DFT (r2SCAN) predicts that orthorhombic ordered Sc0.5In0.5N [Pmm2, No. 25] (3 + 3 superlattice) has an average distance from Sc to its 4 nearest neighbors of 2.114 angstrom.